Within DFT-PBEsol, hexagonal Sb2Te in P-3m1, trigonal (+1% biaxial strain in the (0001) plane) (remark: doubtful) is found to have an electronic density of states near the Fermi level (within about 0.2 eV) of 0.078 states/eV per atom.
Within DFT-PBE, AlGa3N3Sb in P3m1, trigonal is found to have an electronic density of states near the Fermi level (within about 0.2 eV) of 0.166 states/eV per atom.
Sn2PdAg5 in Pmm2, orthorhombic was studied in DFT-r2SCAN, where its electronic density of states near the Fermi level (within about 0.2 eV) equals 0.276 states/eV per atom.
IrMoO5 in Amm2 (+4.5% biaxial strain in the (001) plane) was studied in DFT-r2SCAN, where its electronic density of states near the Fermi level (within about 0.2 eV) equals 0.326 states/eV per atom.
ordered CdSe0.4Te0.6 in R-3m, rhombohedral was studied in rSCAN, where its electronic density of states near the Fermi level (within about 0.2 eV) equals 0.224 states/eV per atom.
Measurements on Fe0.5Ni0.5 (alloy, Fm-3m) find an ordered moment of 2.6 μB (for Fe, neutron diffraction and magnetometry). Within DFT-PBE, L10 NiFe in P4/mmm is found to have an electronic density of states near the Fermi level (within about 0.2 eV) of 0.636 states/eV per atom, a mean carrier speed at the Fermi energy of 4.658 10⁵ m/s, a spin polarization P close to the Fermi level of -45.52 % and a maximum site-projected spin moment of 2.630 μ_B.
Mn2CaAs2 in P-3m1, trigonal (-2% biaxial strain in the (0001) plane) was studied in DFT-PBEsol (remark: doubtful), where its electronic density of states near the Fermi level (within about 0.2 eV) equals 0.382 states/eV per atom.
rhombohedral Sb in R-3m, rhombohedral (at 4 GPa) was studied in DFT-r2SCAN (remark: doubtful), where its electronic density of states near the Fermi level (within about 0.2 eV) equals 0.116 states/eV per atom.
In3Li in Pm-3m, cubic was studied in r²SCAN+D3(BJ), where its electronic density of states near the Fermi level (within about 0.2 eV) equals 0.387 states/eV per atom.
MoGeSi in I4mm, tetragonal (+2% biaxial strain in the (001) plane) was studied in DFT (LDA) (remark: doubtful), where its electronic density of states near the Fermi level (within about 0.2 eV) equals 0.118 states/eV per atom.
TiHf3CN3 in P4mm, tetragonal (+1% biaxial strain in the (110) plane) was studied in MS2, where its electronic density of states near the Fermi level (within about 0.2 eV) equals 0.314 states/eV per atom.
InGaNAs in P3m1 was studied in PBE+SOC, where its electronic density of states near the Fermi level (within about 0.2 eV) equals 0.098 states/eV per atom.